| compound | symmetry | system | method | result |
|---|---|---|---|---|
| VZr2S4Te2 | Cm | neutral interstitial H (H_i), 27-atom supercell | r²SCAN+D3(BJ) | N(E) within ~0.4 eV of EF 0.268 states/eV per atom; spin polarization near EF 57.46 %; M_tot per cell 4.94 Bohr magnetons; maximum local spin moment 1.715 Bohr magnetons |
| AlMg3Ba2 | R-3m | - | DFT (r2SCAN) | N(E) within ~0.4 eV of EF 0.761 states/eV per atom |